Computed values

r²SCAN predicts that Ir2TbB2 (space group Fddd, No. 70) has a lightness (L*) of 67, a CIE 1976 a* coordinate of 0.00, a b* of -5 and a CIELAB chroma of 5.
r2SCAN+U shifted to the HSE06 gap predicts that RuCoCaO6 (space group P312, No. 149) has a static index of refraction (electronic only) of 3.11, an electronic dielectric constant of 9.65, an index of refraction n for 589 nm light of 3.27, an optical anisotropy Δn in the long-wavelength limit of 0.609, a birefringence value (Δn) at λ = 589 nm of 1.578 and a photon energy hν at the 1 per micron onset of direct absorption of 1.32 eV.